Task: estimate the harmonic transition-state theory on optB88-vdW//rev-vdW-DF2 result for the decomposition of surface-bound CH₃OH to surface-bound CH₃O and H on Mo(110) with 3.6 coadsorbed PF₃ per nm² (1.12 nm² cell) (remark: the same calculation in rev-vdW-DF2 missed its lab check on clean surfaces' barriers; any barrier to entering the layer is left out).
Answer: log10 of the reactive sticking coefficient at 300 °C, neglecting site blocking by the layer 0.0

Q: What does harmonic transition-state theory on r2SCAN+rVV10//rev-vdW-DF2 give for SiHI₃(ads) → SiI₃(ads) + H(ads) on HfSi(210) (Si termination, b < c < a setting) (remark: the same calculation in rev-vdW-DF2 missed its lab check on barriers; it probably has a faster way to split; only an estimate, as no saddle converged; further bonds break past the saddle)?
A: The log10 of the reactive sticking coefficient at 300 °C is 0.0.

Q: What does harmonic transition-state theory on r2SCAN+rVV10//rev-vdW-DF2 give for the reaction NiCp2* → Ni(cyclo[CCHCHCHCH])(Cp)* + H* on Ni/Si-terminated NiSi(111) precovered with 5.2 Cl per nm² (1.54 nm² cell) (remark: the same calculation in rev-vdW-DF2 missed its lab check on clean surfaces' barriers; the layer rearranges into a higher form than its reference, and a lower one may exist; the search may have missed a lower arrangement of the layer; any barrier to entering the layer is left out; may be too fast, as any rise to the separated fragments isn't counted)?
A: The log10 of the reactive sticking coefficient at 300 °C, neglecting site blocking by the layer is -6.0.

Task: estimate the harmonic transition-state theory on r2SCAN+rVV10//rev-vdW-DF2 result for the reaction Ir(EtCp)(cod)* → Ir(cyclo[C(CHCH3)CHCHCHCH])(cod)* + H* on Ir(211) precovered with 7.7 O per nm² (1.82 nm² cell, cod: 1,5-cyclooctadiene) (remark: the same calculation in rev-vdW-DF2 missed its lab check on clean surfaces' barriers; any barrier to entering the layer is left out; may be too fast, as any rise to the separated fragments isn't counted).
Answer: log10 of the reactive sticking coefficient at 300 °C, neglecting site blocking by the layer 0.0

Q: What does harmonic transition-state theory on optB88-vdW//rev-vdW-DF2 give for the reaction Rh(EtCp)(chd)* → Rh(cyclo[C(CHCH3)CHCHCHCH])(chd)* + H* on Rh(111) precovered with 7.6 CO per nm² (1.57 nm² cell, chd: 1,3-cyclohexadiene) (remark: the same calculation in rev-vdW-DF2 missed its lab check on clean surfaces' barriers; any barrier to entering the layer is left out; may be too fast, as any rise to the separated fragments isn't counted)?
A: The log10 of the reactive sticking coefficient at 300 °C, neglecting site blocking by the layer is 0.0.

Q: What does harmonic transition-state theory on RPBE//rev-vdW-DF2 give for cleavage of MoOCl₄* into MoCl₄* + O* on a tetragonal MoSi₂(112) slab terminated by Si and pre-covered by 6.5 CH₃ per nm² (1.24 nm² cell) (remark: the layer has a lower arrangement that the search missed; the saddle has no imaginary mode on a rigid slab; the surface itself rearranges; the layer rearranges into a higher form than its reference, and a lower one may exist; may include a further rebuilding of the surface; any barrier to entering the layer is left out; may be too fast, as any rise to the separated fragments isn't counted)?
A: The log10 of the reactive sticking coefficient at 300 °C, neglecting site blocking by the layer is -27.6.

Task: estimate the harmonic transition-state theory on r2SCAN+rVV10//rev-vdW-DF2 result for the reaction ScCp3* → ScCp2* + (Cp)* on Al/Sc-terminated Al3Sc(111) precovered with 3.4 C2H5 per nm² (2.03 nm² cell) (remark: the same calculation in rev-vdW-DF2 missed its lab check on clean surfaces' barriers; the layer rearranges into a higher form than its reference, and a lower one may exist; any barrier to entering the layer is left out; only an estimate, as no saddle converged; may be too fast, as any rise to the separated fragments isn't counted).
Answer: log10 of the reactive sticking coefficient at 300 °C, neglecting site blocking by the layer -0.3

Q: What does harmonic transition-state theory on r2SCAN+rVV10//rev-vdW-DF2 give for the reaction HCHO* → CH2* + O* on Ru(0001) precovered with 0.6 cymene per nm² (1.59 nm² cell, cymene: p-cymene) (remark: the same calculation in rev-vdW-DF2 missed its lab check on clean surfaces' barriers; any barrier to entering the layer is left out)?
A: The log10 of the reactive sticking coefficient at 300 °C, neglecting site blocking by the layer is 0.0.

Task: estimate the harmonic transition-state theory on RPBE//rev-vdW-DF2 result for the reaction Si3H8* → SiH3SiHSiH3* + H* on Si-terminated NiSi2(111) precovered with 15.6 Si per nm² (1.15 nm² cell).
Answer: log10 of the reactive sticking coefficient at 300 °C -12.6

Q: What does harmonic transition-state theory on r2SCAN+rVV10//rev-vdW-DF2 give for HF(ads) → F(ads) + H(ads) on Al₃Ti(110) (Al termination) with 15.0 F nm⁻² preadsorbed (1.4 nm² cell) (remark: the same calculation in rev-vdW-DF2 missed its lab check on clean surfaces' barriers; the layer has a lower arrangement that the search missed; the barrier may be too high, as the path starts above the reactants' lowest state; the surface itself rearranges; counts from the reactant's rearranged layer; the top may be too high, as its layer is in a higher form than the reactant's; may include a further rebuilding of the surface; a lower path, on which other bonds change too, may exist; the saddle is mainly another motion than the bond's breaking)?
A: The log10 of the reactive sticking coefficient at 300 °C, neglecting site blocking by the layer is -15.8.

Task: estimate the harmonic transition-state theory on optB88-vdW//rev-vdW-DF2 result for the reaction SiH3N(CH3)2* → N(CH3)2* + SiH3* on Co/Si-terminated CoSi(100) precovered with 3.4 N(CH3)2 per nm² (1.17 nm² cell) (remark: the same calculation in rev-vdW-DF2 missed its lab check on clean surfaces' barriers; the barrier may be too high, as the path starts above the reactants' lowest state; may be too fast, as any rise to the separated fragments isn't counted).
Answer: log10 of the reactive sticking coefficient at 300 °C, neglecting site blocking by the layer -10.3

Q: What does harmonic transition-state theory on rev-vdW-DF2 give for the reaction Ru(Me-amd)2(CO)2* → Ru(CH3NC(CH3)NCH2)(Me-amd)(CO)2* + H* on Al-terminated RuAl(100) precovered with 1.9 Me-amd per nm² (1.61 nm² cell, Me-amd: N,N'-dimethylacetamidinate) (remark: this method missed its lab check on clean surfaces' barriers; any barrier to entering the layer is left out; may be too fast, as any rise to the separated fragments isn't counted)?
A: The log10 of the reactive sticking coefficient at 300 °C, neglecting site blocking by the layer is -2.6.

Q: What does harmonic transition-state theory on optB88-vdW//rev-vdW-DF2 give for the elementary step IrF₆* → IrF₅* + F* on IrAl(110) (Al/Ir termination, H precoverage 7.8 nm⁻²) (1.02 nm² cell) (remark: the same calculation in rev-vdW-DF2 missed its lab check on clean surfaces' barriers; the layer rearranges into a higher form than its reference, and a lower one may exist; may be too fast, as any rise to the separated fragments isn't counted)?
A: The log10 of the reactive sticking coefficient at 300 °C, neglecting site blocking by the layer is 0.0.

Q: What does harmonic transition-state theory on RPBE//rev-vdW-DF2 give for H loss from Si₃H₈* to form SiH₃SiHSiH₃* and H* on the Si-terminated (111) facet of C54-type TiSi₂ already bearing 15.4 F adatoms per nm² (1.36 nm² cell) (remark: the layer has a lower arrangement that the search missed; the surface itself rearranges; counts from the reactant's rearranged layer; the top may be too high, as its layer is in a higher form than the reactant's; may include a further rebuilding of the surface)?
A: The log10 of the reactive sticking coefficient at 300 °C, neglecting site blocking by the layer is -31.5.

Task: estimate the harmonic transition-state theory on RPBE//rev-vdW-DF2 result for the reaction NiCp(NO)* → Ni(NO)* + (Cp)* on Al/Ni-terminated NiAl(110) precovered with 3.0 (Cp) per nm² (1.64 nm² cell) (remark: a lower path may have been missed; only an estimate, as no saddle converged; may be too fast, as any rise to the separated fragments isn't counted).
Answer: log10 of the reactive sticking coefficient at 300 °C, neglecting site blocking by the layer -23.6

Q: What does harmonic transition-state theory on r2SCAN+rVV10//rev-vdW-DF2 give for the reaction Cu(hfac)2* → Cu(CF3C(O)CC(CF3)O)(hfac)* + H* on Al-terminated θ-CuAl2(001) precovered with 10.9 H per nm² (1.83 nm² cell, hfac: hexafluoroacetylacetonate) (remark: the same calculation in rev-vdW-DF2 missed its lab check on clean surfaces' barriers; the barrier may be too high, as the path starts above the reactants' lowest state; the surface itself rearranges; the layer rearranges into a higher form than its reference, and a lower one may exist; a lower path, on which other bonds change too, may exist; may be too fast, as any rise to the separated fragments isn't counted; further bonds break past the saddle)?
A: The log10 of the reactive sticking coefficient at 300 °C, neglecting site blocking by the layer is 0.0.

Task: estimate the harmonic transition-state theory on r2SCAN+rVV10//rev-vdW-DF2 result for Si₃H₈* dissociation into SiH₃SiH₂SiH₂* and H* on the Si-terminated (112) surface of tetragonal WSi₂ with 6.4 preadsorbed Br atoms per nm² (1.24 nm² cell) (remark: the same calculation in rev-vdW-DF2 missed its lab check on clean surfaces' barriers; the layer has a lower arrangement that the search missed; the surface itself rearranges; the layer rearranges into a higher form than its reference, and a lower one may exist; the saddle is mainly another motion than the bond's breaking).
Answer: log10 of the reactive sticking coefficient at 300 °C, neglecting site blocking by the layer -10.7

Task: estimate the harmonic transition-state theory on r2SCAN+rVV10//rev-vdW-DF2 result for the decomposition of surface-bound SiH₂I₂ to surface-bound SiHI₂ and H on Si-terminated IrSi(011) (b < a < c) bearing an Ir precoverage of 19.1 per nm² (1.57 nm² cell) (remark: the same calculation in rev-vdW-DF2 missed its lab check on clean surfaces' barriers; the saddle has no imaginary mode on a rigid slab; the surface itself rearranges).
Answer: log10 of the reactive sticking coefficient at 300 °C 0.0

Task: estimate the harmonic transition-state theory on optB88-vdW//rev-vdW-DF2 result for the reaction Al(CH3)3* → Al(CH3)2* + CH3* on Al-terminated Al3Ta(110) precovered with 8.6 CH3O per nm² (1.4 nm² cell) (remark: the same calculation in rev-vdW-DF2 missed its lab check on clean surfaces' barriers; the layer has a lower arrangement that the search missed; the saddle has no imaginary mode on a rigid slab; the surface itself rearranges; the layer rearranges into a higher form than its reference, and a lower one may exist; getting through the layer probably has a higher barrier).
Answer: log10 of the reactive sticking coefficient at 300 °C, neglecting site blocking by the layer -21.2

Task: estimate the harmonic transition-state theory on optB88-vdW//rev-vdW-DF2 result for the reaction Ni(CH2CHCH2)(Cp)* → Ni(CH2CHCH)(Cp)* + H* on Ni-terminated δ-Ni2Si(100) (axes b < a < c) precovered with 7.6 H per nm² (1.05 nm² cell) (remark: the same calculation in rev-vdW-DF2 missed its lab check on clean surfaces' barriers; the barrier may be too high, as the path starts above the reactants' lowest state; the layer rearranges into a higher form than its reference, and a lower one may exist; may be too fast, as any rise to the separated fragments isn't counted).
Answer: log10 of the reactive sticking coefficient at 300 °C, neglecting site blocking by the layer -0.1